DFT results

compound; method; remark; result
vertical SnSe₂/HfS₂ heterostructure of monolayers; r2SCAN+rVV10; -; "E_bind 13.18 meV Å⁻²; interlayer separation 3.422 Å; interface dipole energy -0.047 eV"
WSeTe on PtSeTe; r2SCAN+rVV10; -; "E_bind 15.77 meV Å⁻²; interlayer separation 3.897 Å; interface dipole energy -0.126 eV"
vertical HfSSe/WTe₂ heterostructure of monolayers; r2SCAN+rVV10; unreliable, as it has next to no gap; "E_bind 15.81 meV Å⁻²; interlayer separation 3.665 Å; interface dipole energy 0.156 eV"
vertical MoSe₂/ZrS₂ heterostructure of monolayers; r2SCAN+rVV10; -; "E_bind 15.53 meV Å⁻²; interlayer separation 3.429 Å; interface dipole energy -0.096 eV"
vertical MoSTe/WSTe heterostructure of monolayers; r2SCAN+rVV10; -; "E_bind 18.14 meV Å⁻²; interlayer separation 3.957 Å; interface dipole energy 0.009 eV"
MoTe2 on SnSe; r2SCAN+rVV10; -; "E_bind 21.25 meV Å⁻²; interlayer separation 3.497 Å; interface dipole energy -0.008 eV"
vertical PtSeS/ZrS₂ heterostructure of monolayers; r2SCAN+rVV10; -; "E_bind 14.40 meV Å⁻²; interlayer separation 3.248 Å; interface dipole energy -0.022 eV"
vertical MoO₃/WSe₂ heterostructure of monolayers; r2SCAN+rVV10; unreliable, as it has next to no gap; E_bind 13.41 meV Å⁻²